| formula | space group | system | theory | remark | result |
|---|---|---|---|---|---|
| second TS in the aqueous In-P bond-breaking reaction between HCl and the In(OH)₂(H₂O)-PH₂ cluster model of InP | - | 3 further explicit waters, etchant at 1 mol/L, its parts already together, a path on which the metal first binds the new group; at this point: H transfer | B3LYP-D4/C-PCM | - | In-P distance (bond to the leaving group) 2.533 Å; magnitude of the imaginary frequency 1093 cm-1 |
| the gas-phase reaction Zr(CH3)2Cp2 → Zr(CH2)Cp2 + CH4 | - | - | r2SCAN-D4//PBE0-D3(BJ) | not checked against measurements | reaction enthalpy at 298 K 147.3 kJ/mol |
| reaction Ir(acac)3(g) + 9/2 H2(g) → Ir(s) + 3 CH3CHCH2(g) + 3 CH2CO(g) + 3 H2O(g) | - | acac: acetylacetonate | ωB97M(2) with measured sublimation enthalpies | the same calculation in ωB97M-V missed its lab check | reaction enthalpy at 298 K 3.21 eV |
| reaction Ru(cyclo[C(CH2CH2)CHCHCHCH])(EtCp)* → Ru(EtCp)* + cyclo[C(CH2CH2)CHCHCHCH]* on Ru(10-11) | - | - | r2SCAN+rVV10//rev-vdW-DF2 | the same calculation in rev-vdW-DF2 missed its lab check | activation barrier from the adsorbed reactant 0.24 eV |
| low-density amorphous structure of InGaZnO₄ at 5.24 grams per cubic centimetre | - | O atom (bonded to 2 In and 2 Zn; 3.76 Å from the defect) at interstitial H (charge +1; as a hydroxyl; nearest metals Zn at 2.5 Å, Zn at 2.6 Å, Zn at 2.6 Å, In at 2.7 Å and In at 3.2 Å) | r2SCAN | not checked against measurements; a learned potential made the glass; includes a lasting rearrangement of the glass; without the cell's charged background, about 0.2 eV higher per unit of positive charge; with the core hole its sign may differ | initial-state O 1s binding-energy shift (relative to its element's mean in the defect-free film) 0.45 eV; initial-state O 1s binding-energy shift (relative to the same atom without the defect) 0.07 eV |
| N₂O adsorbate on a substrate-free MoS₂ monolayer | - | non-dissociative adsorption, θ = 0.72 nm⁻² | r2SCAN+rVV10 | - | deformation energy of the surface 0.00 eV; deformation energy of the adsorbate 0.00 eV; interaction energy of the deformed adsorbate and surface -0.18 eV; nonlocal dispersion term of the adsorption energy -0.12 eV; zero-point energy change on adsorption 0.01 eV; highest harmonic wavenumber of the adsorbate 2334 cm-1 |
| hydroxylated wurtzite ZnO(0001), with 5.6 bridging OH per nm² | - | O atom (in HOZn; bonded to H and Zn, and to Zn of the surface; accepting an H bond from O) of the adsorbed product of the step O-ZnEt* + H2O → O-Zn(OH)* + C2H6 (earlier: ZnEt2 binds at O-H and loses Et as C2H6), coverage 0.92 per nm² | r2SCAN ΔSCF on r2SCAN+rVV10 geometries | not checked against measurements; the slab has an unscreened polarization field; the product may have lower forms | core-level O 1s binding-energy shift (relative to O bonded to 2 H in gaseous H2O) -5.32 eV; initial-state part of the O 1s shift (relative to O bonded to 2 H in gaseous H2O) -1.87 eV; final-state (screening) part of the O 1s shift (relative to O bonded to 2 H in gaseous H2O) -3.45 eV |
| zinc-blende BP | F-43m | point defect W_B, at the chemical-potential limit giving the lowest formation energy, Δμ(W) = -0.43 eV, Δμ(B) = -0.56 eV (elemental references) | r2SCAN with HSE06 band edges | not converged with the cell's size; an unsure finite-size correction; not checked against measurements | formation energy with Fermi level at valence band top (charge +3) 5.78 eV |
| α-cristobalite SiO2(101) with 4.9 single silanols per nm² | - | C atom (in C4H12NO3Si; bonded to 3 H and N) of the adsorbed product of the step O-SiMe2(NMe2)* + O3 → O-SiMe2(NMeCH2-OOOH)* (earlier: SiMe2(NMe2)2 binds at O-H and loses NMe2 as HNMe2), coverage 0.61 per nm² | PBEsol ΔSCF on r2SCAN+rVV10 geometries | not checked against measurements; the product may have lower forms | core-level C 1s binding-energy shift (relative to C bonded to 3 H and N in gaseous SiMe2(NMe2)2) 0.48 eV |
| bare W(110) slab | - | reaction Hf(NMe2)4 → Hf(NMe2)3* + NMe2* (Hf(NMe2)4 = tetrakis(dimethylamido)hafnium) at a full inhibitor layer of pyrrole (bound by pyrrole → C4H4N* + ½ H2; 4.7 per nm²), less one molecule per cell,, in-plane cell area 1.48 nm², pressure of the gas 10 Pa | transition-state theory on rev-vdW-DF2//r2SCAN+rVV10 | not checked against measurements; with estimated vibrations | log10 of the rate constant of the reaction from the adsorbed state in s⁻¹ (250 °C) -8.6 |
| F-loss channel forming RhOF⁻ in DEA to gaseous RhOF₂ | - | - | r2SCAN-D4//ωB97X-D3(BJ) | not checked against measurements | thermochemical threshold energy at 0 K 1.18 eV |
| gas-phase ion-pair dissociation e⁻ + GaFI₂ → GaFI⁺ + I⁻ + e⁻ | - | - | B2GP-PLYP-D3(BJ)//ωB97X-D3(BJ) | not checked against measurements | thermochemical threshold energy at 0 K 8.02 eV |
| substitutional Ti at the Ni site 0.2 Å below the Al/Ni-terminated NiAl(110) surface | - | - | rev-vdW-DF2 | this method missed its lab check on pure metals | substitution energy (Ti taken from solid Ti, Ni returned to ferromagnetic solid Ni) 1.08 eV; segregation energy (from the like site 4.2 Å deep, negative if this site is favored) -0.54 eV |
| asymmetric 44.4° grain boundary (1 -11 5)/(-1 -1 1) (Σ21) in fluorite CoSi2 | - | - | r2SCAN | not checked against measurements | grain boundary energy 1.27 J/m² |
| first transition state in the aqueous oxidation of the Si-Si bond of SiH2(OH)-Si(SiH3)2GeH3 (a cluster model of SiGe) by H2O2 | - | 3 further explicit waters, etchant at 1 mol/L, multistep oxidation; at this point: Si-O forms and H transfer | B3LYP-D4/C-PCM | - | Si-Si distance (bond to the leaving group) 2.363 Å; magnitude of the imaginary frequency 388 cm-1; Si-O distance (forming bond) 1.993 Å; angle between the forming bond and the bond to the leaving group 86 degrees |
| AlAs | F-43m | in shear on (111) along [11-2], other stresses relaxed | r2SCAN | - | shortest Al-As distance (among the unstrained crystal's neighbours, at the highest stress) 2.44 Å; longest Al-As distance (among the unstrained crystal's neighbours, at the highest stress) 2.54 Å |
| hexagonal Os | P6₃/mmc | isolated 0.65 nm thick (0001) slab, 3 monolayers, 300 K, transport along [1-100] | PBEsol on rescaled r2SCAN geometries | not checked against measurements | ballistic conductance per width 12.2 G₀/nm; ballistic conductance per cross-sectional area 1.47 ×10¹⁵ S/m²; ratio to the bulk's ballistic conductance per area 1.29; ratio to the bulk's conductivity (at the same constant relaxation time) 1.09 |
| surface-bound AlF on aluminum-terminated Al₃Ta(110) | - | - | detailed balance with unit sticking on optB88-vdW//rev-vdW-DF2 | the same calculation in rev-vdW-DF2 missed its lab check on binding energies | log10 of the desorption rate constant in s⁻¹ (200 °C) 3.2; log10 of the desorption rate constant in s⁻¹ (300 °C) 5.3; log10 of the desorption rate constant in s⁻¹ (400 °C) 6.7 |
| gaseous SeOBr | - | name: bromooxoselenium | B2GP-PLYP-D3(BJ)//ωB97X-D3(BJ) | not checked against measurements | vertical ionization energy 9.26 eV; adiabatic ionization energy 9.22 eV; vertical electron affinity 1.87 eV |
| hexagonal Co | P6₃/mmc | free-standing [0001] nanowire (d = 1.05 nm), longitudinal transport at 300 K, 33 atoms per period | RPBE on rescaled PBEsol geometries | not checked against measurements; a lower magnetic state may have been missed; the k-mesh may miscount a channel | ballistic conductance 8.63 G₀; ballistic conductance per cross-sectional area 0.740 ×10¹⁵ S/m²; ratio to the bulk's ballistic conductance per area 0.554; ratio to the bulk's conductivity (at the same constant relaxation time) 0.523; share of the ballistic conductance in the majority spin channel 40 % |
| zinc-blende GeSi | F-43m | point defect Hf_Si, ordered model, charge q = 0, n_def = 1×10²⁰ cm⁻³ | r2SCAN + T-matrix and Boltzmann transport | this method missed its lab check; the real, disordered material conducts heat much less well | mean phonon-defect scattering rate from the mass change alone (0.5 THz) 0.044 ns⁻¹; mean phonon-defect scattering rate from the mass change alone (1 THz) 0.96 ns⁻¹; mean phonon-defect scattering rate from the mass change alone (1.5 THz) 9.6 ns⁻¹; mean phonon-defect scattering rate from the mass change alone (2 THz) 120 ns⁻¹; mean phonon-defect scattering rate from the mass change alone (3 THz) 56 ns⁻¹; mean phonon-defect scattering rate from the mass change alone (4 THz) 36 ns⁻¹ |
| rhodium (100) surface, bare before adsorption, with 27.9 × 10¹⁴ O atoms/cm² adsorbed | - | removal of one surface atom as Rh(g), 1.15 nm² surface cell | rev-vdW-DF2//r2SCAN+rVV10 | not checked against measurements; a rebuilt layer, which a real surface needn't reach; an upper bound; its electronic state is in doubt | removal energy (at the easiest site found, with any ligands taken from the surface) 7.19 eV |
| amorphous In-Zn mixed oxide with a molar In-to-Zn ratio of 2:1 | - | O atom (bonded to 1 In and 3 Zn; 3.02 Å from the defect) at interstitial H (charge -1; as H on metal; nearest metals Zn at 1.6 Å, In at 2.1 Å, In at 3.1 Å, In at 3.6 Å and Zn at 3.6 Å) | r2SCAN | not checked against measurements; a learned potential made the glass; usually not the lowest form at this charge; without the cell's charged background, about 0.2 eV higher per unit of positive charge; with the core hole its sign may differ | initial-state O 1s binding-energy shift (relative to its element's mean in the defect-free film) -0.07 eV; initial-state O 1s binding-energy shift (relative to the same atom without the defect) -0.09 eV |
| wurtzite GaN with 8.33% B on the cation sublattice | - | (0001) film, -2% epitaxial strain, one Ga₄₄B₄N₄₈ SQS supercell | HSE06 on r2SCAN+rVV10 geometries | this method missed its lab check | calculated band gap (counting any defect levels) 3.6 eV |
| gas-phase ion-pair formation e⁻ + Co(EtCp)H → Co(EtCp)⁺ + H⁻ + e⁻ | - | - | PBE0-D3(BJ)//ωB97X-D3(BJ) | not checked against measurements | thermochemical threshold energy at 0 K 8.82 eV |
| Ta single atom on pristine InSe monolayer, free-standing | - | - | RPBE on r2SCAN+rVV10 geometries | not checked against measurements; the atom pulls one of the sheet's from its place | barrier to pass through the sheet from where it lands 1.31 eV |
| ZrO₂(-111) (monoclinic, clean surface) | - | ordered monolayer of the phosphonic acid C10H6F17O3P (R-PO(OH)2 → RPO3H* + H*, R = 1H,1H,2H,2H-perfluorodecyl, H* on a surface anion), coverage 2.25 molecules nm⁻², 1 per surface cell | optB88-vdW on rev-vdW-DF2 geometries | not checked against measurements; protons moved, so the layer isn't quite the equation's product | reaction energy per molecule (from the uncoated surface and the gas, negative if favourable) -4.58 eV |
| SiN:H (Si-rich, amorphous, H content 13 at.%, model Si₅₂N₅₆H₁₆) | - | reaction Si-N + H2O → Si-OH + H-N of one molecule with one Si-N bond, lowest-lying among such bonds considered | r2SCAN on r2SCAN+rVV10 geometries | barely checked against measurements; the glass is a bond-switching model; probably about 0.2 eV too low, to judge by coupled cluster on molecules | transition-state energy (relative to the free gas and the empty glass) 0.02 eV |
| stepped Mo(110) with a single Mo adatom and a close-packed step having Ni at every second edge position | - | - | RPBE | the same calculation in r2SCAN+rVV10 missed its lab check on metal adatoms; the adatom is metastable, as it's lower once it enters or rearranges the surface; the added element's arrangement is assumed | adsorption energy at the step's foot, from the free atom (negative if bound) -5.176 eV |
| monoclinic Hf1 O4 Zr1 | Pc | point defect La_Zr, polar orthorhombic phase, Hf and Zr in alternate (001) planes, charge +2, spin 3/2, about C1 symmetry, nucleus: O with 2 Zr at 2.16 to 2.20 Å, 1 Hf at 2.25 Å and 1 O at 2.30 Å, with the most spin | r2SCAN on HSE06 geometries | a lower, rearranged state exists; the ground state is unsure; the defect's images may have set the spin's place | quadrupole coupling eQVzz/h of ¹⁷O -8.05 MHz; net spin on the atom (in its Voronoi cell) 0.559 electrons |
| amorphous 3:1:1 indium-gallium-zinc oxide | - | In atom (bonded to 6 O at 2.12 to 2.35 Å), quenched, defect-free, sample ID 1 | LAK on r2SCAN geometries | such values missed their lab check, which had only other elements; a learned potential made the glass | quadrupole coupling C_Q of ¹¹⁵In -116 MHz |
| fluorinated bixbyite Y2O3(111), with 3.1 F per nm² | - | reaction Y(hfac)* + 2 F* → Y vacancy + YF2(hfac)(g) at a top Y atom (originally bonded to 3 O and 3 F), 1.94 nm² cell | ωB97M-V//r2SCAN+rVV10 | not checked against measurements; a state may be metastable | desorption energy of the etch product 8.11 eV |